DFT results

According to MN12-SX, Cr3Si-type Mo3Al (uniaxially strained by +2% along [111]) has a theoretical bandgap energy of 0.00 eV. Measurements on unstrained Mo3Al (A15, Pm-3n) find a band gap of 0 eV (a metal, no gap).
According to TPSS, BeO (F-43m, no. 216) has a theoretical bandgap energy of 7.00 eV. In experiments on BeO (P63mc), the band gap is 10.5 eV.
According to r²SCAN, Ga3VO7 (R3m, no. 160) has a theoretical bandgap energy of 3.67 eV.
According to HSE, body-centered cubic Ta (+0.5% (111) biaxial strain) has a theoretical bandgap energy of 0.00 eV. Experiment gives unstrained Ta (Im-3m) a band gap of 0 eV (a metal, no gap).
At the LAK level, KCuGaF6 (C2) shows a theoretical bandgap energy of 1.51 eV.
At the r²SCAN0 level, C14H10N4O4 (P-1, no. 2) (-2.4% [100] uniaxial strain, lateral dimensions fixed) shows a theoretical bandgap energy of 5.17 eV.
According to mBEEF, MgZnPb2P4O16 (C2/m, no. 12) has a theoretical bandgap energy of 1.55 eV.
According to PBE0, YLuO3 (Pnma, no. 62) (+3% biaxial strain parallel to (100), zero out-of-plane strain) has a theoretical bandgap energy of 6.34 eV.
According to GGA-PBEsol, Zr3Ir2RhAl3 (P-62m) has a theoretical bandgap energy of 0.00 eV.
According to vdW-DF3-opt1, AuAlS2 (I-42d, no. 122) has a theoretical bandgap energy of 0.73 eV.
According to HSE03, Pb3WO6 (Fm-3m, no. 225) (6 GPa) has a theoretical bandgap energy of 0.56 eV.
At the WC level, BaSrPb2Se4 (P2/m, no. 10) shows a theoretical bandgap energy of 1.36 eV.
According to HSE, Sc2AsSb (P4/mmm, no. 123) (67% unlike-species pairs, P2/m ordering) has a theoretical bandgap energy of 0.00 eV.
At the GGA-PBEsol level, Zr2IrPt3Si4 (P-4m2, no. 115) shows a theoretical bandgap energy of 0.00 eV.
At the HSE level, CMn2 (C2/m, no. 12) (parallel spins) shows a theoretical bandgap energy of 0.00 eV.
At the r²SCAN level, Ga2AsBi (I-42d, no. 122) shows a theoretical bandgap energy of 0.00 eV.
According to AM05, TiVCSi (P-3m1, no. 164) (uniaxially strained by -2.4% along [0001]) has a theoretical bandgap energy of 0.00 eV.
According to GGA-PBEsol, Ta6W (C2/m, no. 12) (+4.5% biaxial strain parallel to (010), zero out-of-plane strain) has a theoretical bandgap energy of 0.00 eV.
According to r²SCAN, Ga2Al4P3As3 (Pm) (-1.5% biaxial strain in the (001) plane) has a theoretical bandgap energy of 1.46 eV.
At the rSCAN level, SnNiIn2 (P3m1, no. 156) shows a theoretical bandgap energy of 0.00 eV.
According to HISS+SOC, CBr4 (I-42m) (at 2 GPa) has a theoretical bandgap energy of 4.32 eV.
According to GGA-PBEsol, VSiGe (P3112, no. 151) has a theoretical bandgap energy of 0.00 eV.
At the rev-vdW-DF2 level, TaS2 (R-3m) (+3.6% uniaxial strain along [11-20]) shows a theoretical bandgap energy of 0.00 eV.
According to r²SCAN, Cu3AsTe4 (I-42m, no. 121) (strained +1.5% in shear between [110] and [001]) has a theoretical bandgap energy of 0.00 eV.
According to WC, ZrTaMo4 (Cmmm) (+3.6% shear strain between [010] and [001]) has a theoretical bandgap energy of 0.00 eV.
At the r²SCAN level, Si6C5Sn (P3m1) shows a theoretical bandgap energy of 0.00 eV.
According to DFT-LDA, Mn3ZnC2 (P63/mmc, no. 194) (NSP calculation) has a theoretical bandgap energy of 0.00 eV.
At the HSE level, MgPb2ZnS4 (I-4, no. 82) shows a theoretical bandgap energy of 1.75 eV.
According to vdW-DF-C09, CoCuSb3 (P63mc, no. 186) has a theoretical bandgap energy of 0.00 eV.
At the r²SCAN level, Ti2Co3NiAl10 (Amm2, no. 38) (uniaxially strained by -1.6% along [010]) shows a theoretical bandgap energy of 0.00 eV.
At the HSE level, PbTi3O7 (P21/m, no. 11) (uniaxially strained by +3% along [010]) shows a theoretical bandgap energy of 3.31 eV.
According to HSE, Li3N (P6/mmm) (-1% biaxial strain in the (0001) plane) has a theoretical bandgap energy of 2.03 eV. Experiment gives unstrained Li3N (P6/mmm) a band gap of 2.2 eV (300 K).